DFT results

a C dangling bond (backed by three Si, a C adatom over a second-layer C) near the interface of SiO2 on the polar faces of 4H-SiC (0.4 Å into the amorphous SiO2 from interface 1, the Si face, (0001), of 4H-SiC against SiO2) was studied in HSE06 hybrid DFT (remark: one site in one model; this method missed its lab check), where its trap energy ET − EV for the +1/0 transition, with EV of 4H-SiC equals 2.48 eV.